Simulation summary

| Crystal | Symmetry | Theory | Remark | Pugh's ratio B/G | Longitudinal wave velocity [km s⁻¹] | Shear wave velocity [km s⁻¹] | Average sound velocity [km s⁻¹] | Characteristic Debye temperature Θ [K] | Minimum phonon thermal conductivity [W/m·K] |
|---|---|---|---|---|---|---|---|---|---|
| La2RhIr3Ge4 | P-4m2 | r²SCAN | metallic, and in good metals electrons carry most of the heat | 2.85 | 4.56 | 2.23 | 2.50 | 281 | 0.71 |
| LaWMoSi2C | Pmmm | r²SCAN | metallic, and in good metals electrons carry most of the heat | 1.56 | 6.37 | 3.75 | 4.15 | 487 | 1.2 |
| Cu3Ni2RhO6 | C2/m | r²SCAN+U | metallic, and in good metals electrons carry most of the heat | 3.27 | 5.80 | 2.70 | 3.04 | 406 | 1.3 |
| Zr2CuP | P21/m | r²SCAN | metallic, and in good metals electrons carry most of the heat | 1.67 | 6.39 | 3.69 | 4.09 | 473 | 1.2 |
| C10H16Cu3N10Zn | P-1 | r²SCAN+rVV10 | - | 2.53 | 3.86 | 1.96 | 2.20 | 301 | 0.92 |
| Mn2Co4GaAl | P4/mmm | r²SCAN | metallic, and in good metals electrons carry most of the heat | 1.78 | 6.48 | 3.68 | 4.09 | 541 | 1.5 |
| Cs2GeCl5F | I4mm | r²SCAN+rVV10 | - | 1.85 | 2.73 | 1.53 | 1.70 | 166 | 0.35 |
| lanthanum copper cobalt oxide La3CuCo2O9 | P-3c1 | r²SCAN+U | - | 2.54 | 6.06 | 3.08 | 3.45 | 454 | 1.3 |
| Pr3Si2S8I | C2/c | r²SCAN | - | 2.17 | 4.50 | 2.40 | 2.68 | 275 | 0.61 |
| La2PdPt3Ge4 | P-4m2 | r²SCAN | metallic, and in good metals electrons carry most of the heat | 3.06 | 4.22 | 2.01 | 2.26 | 251 | 0.63 |
| Sr-Ni-Au compound Sr6NiAu2 | R-3 | r²SCAN | metallic, and in good metals electrons carry most of the heat | 1.97 | 2.53 | 1.39 | 1.55 | 135 | 0.25 |
| Ti2Mn2Rh2GaAl | P-4m2 | r²SCAN | - | 2.67 | 5.53 | 2.77 | 3.10 | 380 | 1.0 |
| Co2Mn3Fe(PO4)6 | P1 | r²SCAN+U | - | 3.20 | 7.65 | 3.60 | 4.05 | 531 | 1.6 |
| C15b CaMgNi4 | - | r²SCAN | metallic, and in good metals electrons carry most of the heat | 2.09 | 5.68 | 3.07 | 3.43 | 424 | 1.1 |
| tribarium diarsenide (Ba3As2) | P-3m1 | r²SCAN+rVV10 | - | 2.22 | 3.30 | 1.75 | 1.96 | 174 | 0.34 |
| Nb10Ge6S | P-31m | r²SCAN | metallic, and in good metals electrons carry most of the heat | 1.87 | 6.29 | 3.52 | 3.91 | 458 | 1.1 |
| C5H6N2 | P212121 | r²SCAN+rVV10 | - | 2.08 | 3.85 | 2.09 | 2.33 | 338 | 1.1 |
| BaY2Si2O7F2 | P-1 | r²SCAN | - | 1.75 | 5.98 | 3.40 | 3.78 | 474 | 1.3 |
| Y-Cu-Al compound YCuAl2 | R-3m | r²SCAN | metallic, and in good metals electrons carry most of the heat | 1.56 | 6.08 | 3.57 | 3.96 | 451 | 1.1 |
| yttrium aluminum germanide Y2Al2Ge | Cmcm | r²SCAN | metallic, and in good metals electrons carry most of the heat | 1.40 | 5.89 | 3.56 | 3.93 | 415 | 0.91 |
| Y-Pt-Zn compound YPtZn | Pnma | r²SCAN | metallic, and in good metals electrons carry most of the heat | 3.78 | 3.92 | 1.73 | 1.96 | 217 | 0.57 |
| VO(SeO3)·H2O | P-1 | r²SCAN+U+rVV10 | - | 1.64 | 4.93 | 2.86 | 3.17 | 429 | 1.2 |
| Hf2ZrC3 | Pnma | r²SCAN | metallic, and in good metals electrons carry most of the heat | 1.28 | 6.81 | 4.21 | 4.64 | 593 | 1.6 |
| C12H11NO3S2 | P21 | r²SCAN+rVV10 | - | 2.35 | 3.30 | 1.72 | 1.92 | 258 | 0.76 |
| BiAsO3 | P21/c | r²SCAN+rVV10 | - | 1.32 | 3.24 | 1.99 | 2.19 | 265 | 0.66 |
| ordered LaGa0.5Al2.5 | Amm2 | r²SCAN | metallic, and in good metals electrons carry most of the heat | 1.53 | 5.23 | 3.09 | 3.42 | 362 | 0.80 |
| scandium copper oxide Sc3CuO | Pm-3m | r²SCAN | metallic, and in good metals electrons carry most of the heat | 1.50 | 6.90 | 4.10 | 4.54 | 535 | 1.3 |
| ErMo6Se8 | R-3 | r²SCAN | metallic, and in good metals electrons carry most of the heat | 2.10 | 4.23 | 2.29 | 2.55 | 278 | 0.66 |
| lanthanum indium germanide La4In3Ge | Pmm2 | r²SCAN | metallic, and in good metals electrons carry most of the heat | 1.86 | 3.76 | 2.10 | 2.34 | 220 | 0.44 |
| ordered LaGe0.5Si0.5 | C2/m | r²SCAN | - | 1.63 | 4.47 | 2.60 | 2.88 | 288 | 0.61 |
| iron platinum arsenide Fe3PtAs8 | P2/m | r²SCAN | metallic, and in good metals electrons carry most of the heat | 1.39 | 5.16 | 3.13 | 3.46 | 405 | 0.98 |
| Ti-Mn-Co compound Ti4MnCo3 | P4/mmm | r²SCAN | metallic, and in good metals electrons carry most of the heat | 1.93 | 6.54 | 3.62 | 4.03 | 508 | 1.4 |